Simulation summary

aqueous oxidation of the Ge-Ge bond of GeH3-GeH3 (a cluster model of germanium) by peracetic acid, 3 further explicit waters, etchant at 1 mol/L, one-step oxidation
functional: r2SCAN-D4/SMD//B3LYP-D4
remark: this method missed its lab check
free-energy barrier relative to infinitely separated reactants, 2 Ge-O bonds form, Ge-Ge breaks, O-O breaks, H transfer, 25 °C: 95.5 kJ/mol

hydroxylated monoclinic HfO2(-111) with terminal and bridging OH densities of 2.3 and 2.3 nm⁻² respectively, band of the bend of OH bonded to two Hf (the 2nd highest in wavenumber of 4 such; 2 modes per cell) at the reacting site after the step (O)2HfCl2* + H2O → (O)2HfCl(OH)* + HCl (earlier: HfCl4 binds at O-H and loses Cl as HCl, then the grafted group loses Cl as HCl to another O-H), 1.3 nm² cell
functional: rev-vdW-DF2
remark: not checked against measurements; the product may have lower forms
IR intensity per cell with the field normal to the surface: 50 km/mol

surface reaction PtF6(ads) + Al(ads) → PtF5(ads) + AlF(ads) on Pt(111)
functional: RPBE//rev-vdW-DF2
remark: this method puts whole depositions too far uphill
reaction energy E_rxn, non-interacting separate adsorbates: -3.02 eV

layered hexagonal (held flat) AlN with Dy on 25% of the cation sites, stress-free, one quasi-random Al36Dy12N48 cell
functional: r2SCAN+rVV10
average effective coordination number of Al: 4.1
mean Al bond length: 1.959 Å
average effective coordination number of Dy: 4.7
mean Dy bond length: 2.242 Å
average effective coordination number of N: 3.9
mean N bond length: 1.996 Å

aqueous reaction Si(OH)3-NHSi(OH)3 + H3PO4 + H3O⁺ (Si–N cleavage, silicon nitride cluster model), 3 further explicit waters, etchant at 1 mol/L, its parts already together, associative path
functional: r2SCAN-D4/SMD//B3LYP-D4
remark: this method missed its lab check; ωB97M-V's Si-N barriers are far below those from measured etch rates
Δ‡G at 25 °C (greatest increase from the reactants or any preceding local minimum): 40.8 kJ/mol
log10 of the per-bond transition state theory rate in s⁻¹ at 25 °C with 1 M preformed etchant complex: 5.6

bare TiN(100), ordered monolayer of the thiol C7H8S (R-SH → RS* + ½ H2, R = benzyl)
functional: BEEF-vdW on rev-vdW-DF2 geometries
remark: not checked against measurements; a small difference, which magnifies errors
differential reaction energy per molecule from 3.20 to 3.74 molecules/nm² (negative = favorable): -0.7 eV
differential reaction energy per molecule from 3.74 to 4.48 molecules/nm² (negative = favorable): -0.8 eV

zinc-blende InP (F-43m), Cu on In's site, net spin 2 μB at charge 0 and 1 μB at charge -1
functional: DFT-HSE06
total mass-weighted distortion ΔQ (0/-1): 1.99 amu^½ Å
maximum ionic displacement between the 0 and -1 charge states: 0.08 Å

ZnInGaO4 (IGZO) (No. 160), In-site Nb, ordered model, charge +2, no free-carrier scattering, 1e20 defects/cm³, averaged over directions
functional: HSE06 (partly with r2SCAN force constants) + T-matrix and Boltzmann transport
remark: the same calculation in r2SCAN missed its lab check on dopants that give free carriers; the defect's scattering is probably a little low; the change in the bonds probably reaches beyond the atoms calculated; the real, disordered material conducts heat much less well; probably a little high, from the phonon mesh
extra thermal resistivity at T = 300 K: 11 m K/kW

Si0.5Ge0.5(100)-(2×1) with one H on each dimer atom, then H replaced by F at 4.9 per nm², recoil ejection of F from the surface, kick along the outward normal to the F atom, which has 1 F-Si bond to the surface and is outermost, 1.22 nm² cell at 0 K
functional: r2SCAN molecular dynamics
remark: not checked against measurements; may be off, as the trajectory didn't conserve energy well
threshold recoil energy at which the F leaves as F3Si: 5.10 eV

amorphous SiO2 surface at a coverage of 4.1 Si-CH3 groups per nm², N atom (in a molecule with no bond to the surface; bonded to 2 C and Hf; one of 4 alike) of intact adsorbed Hf(NEtMe)4, coverage 0.69 per nm²
functional: r2SCAN ΔSCF on r2SCAN+rVV10 geometries
remark: not checked against measurements; one small patch, and a learned potential made the glass
N 1s BE shift due to initial-state effects, relative to N coordinated by 2 C and Hf in gas-phase TEMAH: -0.16 eV

amorphous InGaZnO4 capped with amorphous SiO2, O atom (bonded to 2 O at 1.40 to 1.41 Å with an angle of 107°; bonded to the added O; 6.2 Å into the amorphous InGaZnO4 from the other interface) at interstitial O (charge +2; 6.2 Å into the amorphous InGaZnO4 from the interface) in a stack
functional: HSE06 ΔSCF
remark: atoms' shifts narrowly missed their lab check; one small model of the interface; includes a wider rearrangement of the stack; an unsure alignment; atoms move off their sites
O 1s core-electron binding energy shift (ΔCEBE), zeroed at the interior average of the amorphous InGaZnO4 film without the defect: 5.14 eV

N dangling bond (backed by two Si) with S in place of the N near the interface of nitrided SiO2 on Si0.75Ge0.25(110) strained to Si, 0.2 Å into the Si0.75Ge0.25 from interface 2
functional: DFT-HSE06
remark: one site in one model
net spin polarization N↑ − N↓ in charge state 0: 0.00 μB
shortest interatomic distance from the S atom to a bonded neighbour, Si, charge state 0: 2.084 Å
Q(S) from IAO analysis, charge state 0: -0.39 e